formula	space group	case	functional	remark	result
monoclinic Ti5B3Si2	C2/m	-	r2SCAN+D3(BJ)-ATM	-	density of states within about 0.4 eV of the Fermi level 0.466 states/eV per atom
Ga2In8As3PSb6	Pm	-	PET-MAD-S 1.6 (machine-learned potential)	-	bulk modulus 49 GPa
triclinic Cd3HgMg2O6	P1	-	r2SCAN	-	mean distance from Cd to its 4 nearest neighbours 2.214 Å
tetragonal Mg3Au2In(101) surface	P4/mmm	9.4 Å film	HSE03+SOC	doubtful	density of states within about 0.2 eV of the Fermi level 0.327 states/eV per atom
Hf2TiSe6	-	nanosheet	r2SCAN+D3(BJ)	-	electron affinity 5.24 eV
AuBiOS	Cmme	neutral Bi-on-S antisite, 32-atom cell	OFR2	-	density of states within about 0.4 eV of the Fermi level 0.163 states/eV per atom
tetragonal NbRu3Si2	P4/mmm	niobium-site tantalum, 1 in 4	r2SCAN	-	substitution energy -0.13 eV
MgSc3Ir2	P4/mmm	-	PBEsol	-	energy of formation -0.70 eV/atom
rhombohedral ThOI2	R3m	-	r2SCAN+D3(BJ)-ATM	-	hole mass (harmonic mean over directions) 0.531 m_e
CsAg3F6	P1	Cd substituting for Ag (site 1 of 3), 1 in 9	vdW-DF-cx	doubtful: it includes the strain energy of another functional's geometry	substitution energy -2.74 eV
rhombohedral CoPt2Cu2(11-20) surface	R3m	5.3 Å film	r2SCAN	-	net moment 0.47 μB/atom
K2PdSe2	Immm	neutral Se-on-Pd antisite, 35-atom cell	HSE06	-	calculated widest gap near the Fermi level 1.718 eV; calculated gap between filled and empty levels 1.718 eV
FeCoNi3	Cmcm	(010) surface, 17.3 Å film	WC	-	net moment 1.26 μB/atom
orthorhombic Pd3Sb2	Ibam	-	MACE-MPA-0 (machine-learned potential)	-	bulk modulus 100 GPa
rhombohedral Ag4GeSb3Te8	R-3m	neutral silver-site vacancy (site 2 of 2), 32-atom cell, from the pure elements	LDA	-	defect formation energy 0.05 eV
orthorhombic ScPtGe	Pnma	platinum-site palladium, 1 in 8	HSE06	-	density of states within about 0.4 eV of the Fermi level 0.303 states/eV per atom